Calculated properties

compound & case & theory & remark & result \\
\hline
gaseous TiClI & name: chloroiodotitanium & B2GP-PLYP-D3(BJ)//ωB97X-D3(BJ) & not checked against measurements & adiabatic ionisation energy 7.91 eV \\
gaseous CH2ClI & name: chloroiodomethane & r2SCAN-D4//ωB97X-D3(BJ) & - & adiabatic ionisation energy 9.53 eV \\
gaseous RhH2Cl & name: chlorodihydridorhodium & r2SCAN-D4//ωB97X-D3(BJ) & not checked against measurements; a species has a lower, rearranged form; a ground state's spin is unsure & adiabatic IP (cation undergoes rearrangement) 9.24 eV \\
gaseous Mo(cod)(CO)4 & name: tetracarbonyl(1,5-cyclooctadiene)molybdenum & ωB97M-V//ωB97X-D3(BJ) & not checked against measurements; far from the other functionals & adiabatic ionisation energy 6.79 eV \\
gaseous GeCl2(NHtBu) & name: (tert-butylamido)dichlorogermanium & ωB97M-V//ωB97X-D3(BJ) & not checked against measurements & adiabatic ionisation energy 7.29 eV \\
gaseous tBu-dad & name: 1,4-di-tert-butyl-1,4-diazabutadiene & PBE0-D3(BJ)//ωB97X-D3(BJ) & the ion is at best metastable & adiabatic ionisation energy 8.13 eV \\
gaseous Ru(iPrCp) & name: (isopropylcyclopentadienyl)ruthenium & PBE0-D3(BJ)//ωB97X-D3(BJ) & not checked against measurements & adiabatic ionisation energy 5.47 eV; electron affinity at the fixed neutral geometry 0.47 eV \\
gaseous WF5(NHtBu) & name: (tert-butylamido)pentafluorotungsten & PBE0-D3(BJ)//ωB97X-D3(BJ) & not checked against measurements; the ion is at best metastable & adiabatic ionisation energy 9.22 eV \\
gaseous HfH(iPr)2 & name: hydridodiisopropylhafnium & ωB97M-V//ωB97X-D3(BJ) & not checked against measurements & adiabatic IP (cation undergoes rearrangement) 5.27 eV \\
gaseous CH3CH2P(O)OH & - & ωB97M-V//ωB97X-D3(BJ) & not checked against measurements & adiabatic ionisation energy 7.28 eV \\
gaseous W(CF3)Cl4 & name: tetrachloro(trifluoromethyl)tungsten & ωB97M-V//ωB97X-D3(BJ) & not checked against measurements & adiabatic ionisation energy 8.64 eV \\
gaseous ScCl(NEtMe) & name: chloro(ethylmethylamido)scandium & ωB97M-V//ωB97X-D3(BJ) & not checked against measurements & adiabatic ionisation energy 5.76 eV \\
gaseous PH2(tBu) & name: (tert-butyl)phosphine & ωB97M-V//ωB97X-D3(BJ) & not checked against measurements & adiabatic ionisation energy 8.59 eV \\
gaseous MoCl2(NEtMe) & name: dichloro(ethylmethylamido)molybdenum & ωB97M-V//ωB97X-D3(BJ) & not checked against measurements & adiabatic IP (cation undergoes rearrangement) 7.69 eV \\
gaseous TaCl3(NSi2H6) & name: trichloro(disilylamido)tantalum & ωB97M-V//ωB97X-D3(BJ) & not checked against measurements & adiabatic ionisation energy 6.49 eV \\
gaseous In(NMe2)2 & name: bis(dimethylamido)indium & PBE0-D3(BJ)//ωB97X-D3(BJ) & not checked against measurements; a ground state's spin is unsure & adiabatic ionisation energy 6.40 eV \\
gaseous Co(NO)(CNMe) & name: (methyl isocyanide)(nitrosyl)cobalt & ωB97M-V//ωB97X-D3(BJ) & not checked against measurements; spin-contaminated; a ground state's spin is unsure & adiabatic ionisation energy 6.09 eV \\
gaseous Zn(NHMe) & name: (methylamido)zinc & CCSD(T)//ωB97X-D3(BJ) & not checked against measurements; a ground state's spin is unsure; spin-contaminated; the ion is at best metastable & adiabatic ionisation energy 7.72 eV \\
gaseous Ba & name: barium atom & ωB97M-V//ωB97X-D3(BJ) & not checked against measurements & adiabatic ionisation energy 5.25 eV \\
gaseous MgFCl & name: chlorofluoromagnesium & CCSD(T)//ωB97X-D3(BJ) & not checked against measurements & adiabatic ionisation energy 11.47 eV; electron affinity at the fixed neutral geometry 0.40 eV; adiabatic electron affinity EA_ad 0.88 eV; vertical electron detachment energy of the anion 1.60 eV \\
gaseous BF & name: boron monofluoride & r2SCAN-D4//ωB97X-D3(BJ) & - & adiabatic ionisation energy 10.69 eV \\
gaseous Mo(CO)4(PH3) & name: tetracarbonyl(phosphine)molybdenum & ωB97M-V//ωB97X-D3(BJ) & not checked against measurements; far from the other functionals & adiabatic ionisation energy 7.34 eV \\
gaseous AlMe2I & name: iododimethylaluminium & r2SCAN-D4//ωB97X-D3(BJ) & - & adiabatic ionisation energy 8.92 eV \\
gaseous AsEt & name: ethylarsenic & B2GP-PLYP-D3(BJ)//ωB97X-D3(BJ) & - & adiabatic ionisation energy 8.41 eV \\